Simulation summary

We ran HSE06 on Hg$_{4}$Zn$_{3}$Cd$_{3}$S$_{6}$Te$_{4}$ (space group Cm) (remark: doubtful: it includes the strain energy of another functional's geometry) and found that its mixing energy relative to Hg$_{2}$Cd$_{3}$S$_{3}$Te$_{2}$ and Hg$_{2}$Zn$_{3}$S$_{3}$Te$_{2}$ in the R3m structure is 1.647 meV per atom.